{"compound": "Ga4NP2As", "space_group": "Pmm2", "method": "DFT (PBEsol)", "volume [Å³/atom]": 18.1}